| compound | symmetry | case | method | remark | result |
|---|---|---|---|---|---|
| bixbyite In2O3 | Ia-3 | As_In defect, In(S6) site, q = +2, without phonon-carrier scattering, n_def = 1e20 cm⁻³ | PBEsol (partly with r2SCAN force constants) + T-matrix and Boltzmann transport | the same calculation in r2SCAN missed its lab check on dopants that give free carriers; the defect's scattering is probably a little low | lattice thermal conductivity at 200 K 19.4 W/(m K); lattice thermal conductivity at 400 K 8.68 W/(m K); lattice thermal conductivity at 600 K 5.85 W/(m K) |
| amorphous mixed oxide of indium, gallium and zinc in the atomic proportions 10:1:1 | - | Ga atom (bonded to 4 O; 2.69 Å from the defect) at interstitial H (charge +1; as a hydroxyl; nearest metals In at 2.6 Å, In at 2.6 Å, Ga at 2.7 Å, In at 3.1 Å and Zn at 3.2 Å) | HSE06 on r2SCAN geometries | such values missed their lab check; a learned potential made the glass | quadrupole coupling C_Q of ⁷¹Ga 10.6 MHz |
| homogeneous gas reaction in which Si(OCH3)4 and AlH3 swap ligands to yield SiH(OCH3)3 and AlH2(CH3O) | - | - | ωB97X-D3(BJ) | - | activation entropy at 298 K and 1 bar (from separated reactants, singlet path) -158.9 J/(mol K); zero-point contribution to the activation enthalpy (from separated reactants, singlet path) 14.3 kJ/mol |
| gas-phase reaction Rh(C2H4)2(acac) → Rh(C2H4)2 + acac | - | acac: acetylacetonate | rev-vdW-DF2//PBE0-D3(BJ) | not checked against measurements | reaction enthalpy at 298 K 376.9 kJ/mol |
| CH4 on clean monoclinic HfO2(-111) | - | associative (non-dissociative) adsorption at 0.76 nm⁻² | r2SCAN+rVV10 | - | shortest bond from adsorbate H to surface Hf 2.59 Å; largest change in C-H bond length on adsorption 0.008 Å |
| TiAl | P4/mmm | migration of the S interstitial, parallel to [001], where diffusion is fastest, H2S and H2 partial pressures of 1 bar each, dilute-solution approximation, ignoring compound formation | r2SCAN + harmonic transition-state theory | not checked against measurements; run without spin, though r2SCAN would give the crystal moments | log10 of the permeability in atoms/(m s) (100 °C) -14.9; log10 of the permeability in atoms/(m s) (400 °C) 0.8; log10 of the permeability in atoms/(m s) (800 °C) 8.2 |
| Ti(N(CH3)2)(NH2) adsorbed on N/Ti-terminated TiN(100) | - | - | rev-vdW-DF2 | this method missed its lab check | formation energy (against Ti(s), CH4(g), NH3(g) and H2(g)) -0.07 eV |
| amorphous mixed oxide of indium, gallium and zinc in the atomic proportions 1:4:1 | - | O atom (neighbours Ga at 1.84 Å (which has 5 O), Zn at 1.99 Å (4 O), In at 2.20 Å (6 O), In at 2.52 Å (6 O); 3.57 Å from the defect) at interstitial H (charge -1; as H on metal; nearest metals Ga at 1.6 Å, Ga at 2.2 Å, Ga at 3.2 Å, Ga at 3.3 Å and In at 3.4 Å) | LAK ΔSCF on r2SCAN geometries | not checked against measurements; a learned potential made the glass; usually not the lowest form at this charge; includes a lasting rearrangement of the glass; without the cell's charged background, about 0.2 eV higher per unit of positive charge | core-level O 1s binding-energy shift (relative to its element's mean in the defect-free film) -0.51 eV |
| borosilicate glass with a 4:15 molar ratio of boron to silicon (model composition Si30B8O72) | - | reaction B-O + NH3 → B-NH2 + H-O of one molecule with one B-O bond, at one 1.36 Å bond picked as typical, with the attacked B bonded to 3 O, and the leaving O to 1 B and 1 Si at an angle of 145° to the bond, before the molecule comes | r2SCAN+rVV10 | the glass is a bond-switching model | Bader charge of the attacked B 2.43 e; Bader charge of the leaving O -1.63 e |
| Ga2O3 (amorphous) | - | Ga atom (bonded to 4 O at 1.80 to 1.93 Å), melt-quench model no. 1, without defects | r2SCAN with semicore states | such values missed their lab check; a learned potential made the glass | quadrupole coupling C_Q of ⁷¹Ga -18.6 MHz |
| Ir(C2H4)2(ads) → Ir(C2H4)(ads) + C2H4(ads) on mixed-terminated (Al/Ir) IrAl(110) | - | - | rev-vdW-DF2 | this method missed its lab check | activation barrier from the adsorbed reactant 0.72 eV |
| unsupported 6-cation-layer slab model of the rutile (P42/mnm) SnO2 (100) surface | - | clean slab with optimized in-plane lattice vectors, areas as cleaved | r2SCAN+rVV10 | not checked against measurements; the k-mesh can miss a band edge | ionisation energy (mean of both faces) 8.54 eV; electron affinity (mean of both faces) 6.31 eV; calculated band gap (counting any surface states) 2.2 eV |
| C in place of one N atom 2.4 Å below the N-terminated ε-TaN(10-11) surface | - | - | BEEF-vdW on rescaled rev-vdW-DF2 geometries | the same calculation in rev-vdW-DF2 missed its lab check on pure metals | substitution energy (C taken from gaseous CH4 minus 2 H2, N returned to gaseous NH3 minus 3/2 H2) 1.59 eV |
| first transition state in the aqueous cleavage of the Si-H bond of SiH3-H by HF2⁻ | - | 3 further explicit waters, etchant at 1 mol/L, associative path; at this point: Si-F forms and 2 H transfers | ωB97M-V/SMD//B3LYP-D4 | - | Si-H Wiberg bond order (bond to the leaving group) 0.94; intrinsic atomic orbital charge on the central Si 0.63 e; intrinsic atomic orbital charge on the leaving H -0.18 e; Si-F Wiberg bond order (forming bond) 0.14 |
| the gas-phase ion-pair formation e⁻ + PMe2(NEt2) → PMe2⁻ + NEt2⁺ (rearranged) + e⁻ | - | - | PBE0-D3(BJ)//ωB97X-D3(BJ) | not checked against measurements | thermochemical threshold energy at 0 K 7.45 eV |
| 4H-SiC | - | v_Si-F_C, most stable configuration of each charge state | DD-r2SCAN | not checked against measurements | relaxation volume (charge 0) 3.5 Å³; slope of the formation energy with tensile biaxial strain in the (001) plane (charge 0) -58 meV/%; slope of the formation energy with tensile strain under uniaxial stress along [100] (charge 0, minimum over orientations) -44 meV/%; slope of the formation energy with tensile strain under uniaxial stress along [100] (charge 0, maximum over orientations) 10 meV/% |
| bare Cu(111) | - | reaction Ru(tmm)(CO)3 → Ru(tmm)(CO)2* + CO* (Ru(tmm)(CO)3 = tricarbonyl(trimethylenemethane)ruthenium) at a full inhibitor layer of 1,3-dimethylimidazol-2-ylidene (bound by IMe → C5H7N2* + ½ H2; 3.4 per nm²), 1.48 nm² cell | r2SCAN+rVV10 | not checked against measurements | reaction energy (from the separated reactants to the adsorbed products) -0.30 eV |
| α-As2Se3 | - | F_Se defect, 4e Wyckoff site, 2 As neighbours, mean distance 2.41 Å | DD-RSH-CAM | a charge may not be stable; this method missed its lab check | transition level above valence band (+1/0) 1.05 eV; transition level below conduction band (+1/0) 1.14 eV; transition level above valence band (0/-1) 1.28 eV; transition level below conduction band (0/-1) 0.91 eV |
| loss of one H atom from adsorbed SiH2 to the surface, forming SiH* and H*, on Si-terminated Mo5Si3(110) | - | - | rev-vdW-DF2 | not checked against measurements | reaction energy (each species adsorbed separately) -0.30 eV |
| Si(100)-(2×1), with one H on each dimer atom | - | reaction Si-H* + MoOCl4 → Si-(MoOCl4·H)*, 1.18 nm² cell | optB88-vdW//r2SCAN+rVV10 | not checked against measurements | reaction energy (from the separated reactants to the adsorbed products) -0.57 eV |
| gaseous NEtMe⁺ | - | rearranged, cation of: ethylmethylaminyl radical | ωB97M-V//ωB97X-D3(BJ) | - | ground-state spin multiplicity 1 |
| second transition state in the aqueous cleavage of the B-N bond of B(OH)2-NHB(NH2)2 (a cluster model of boron nitride) by HF with H3O⁺ | - | 3 further explicit waters, etchant at 1 mol/L, its parts already together, associative path; at this point: H transfer | B3LYP-D4/C-PCM | - | B-N distance (bond to the leaving group) 1.560 Å; magnitude of the imaginary frequency 534 cm-1 |
| Pb2ZrTiO6 | R3m | Y_Pb defect, Wyckoff 3a site, 9-fold coordinated by O, mean neighbour distance 2.77 Å | DD-RSH-CAM | this charge state isn't settled | distance from the Y atom to its nearest neighbour, O (charge +1) 2.20 Å; displacement of the Y atom from the lattice site (charge +1) 0.46 Å; distance from the Y atom to its nearest neighbour, O (charge 0) 2.26 Å; displacement of the Y atom from the lattice site (charge 0) 0.10 Å |
| P42/mnm SnO2 containing 5.7×10²⁰ W atoms/cm³ in place of 2.08% of the Sn atoms | - | neutral dopants in a periodic supercell, undoped r2SCAN lattice parameters, without SOC | TASK on r2SCAN geometries | not checked against measurements; dopant states pin the Fermi level, so the carrier count is an estimate | mean energy of the second-lowest minority-spin W d level in the conduction band (above the valence band edge) 4.64 eV; bottom of the second-lowest minority-spin W d level in the conduction band (above the valence band edge) 4.62 eV; top of the second-lowest minority-spin W d level in the conduction band (above the valence band edge) 4.67 eV; filling of the second-lowest minority-spin W d level in the conduction band 0.0 %; share on W of the second-lowest minority-spin W d level in the conduction band 75 % |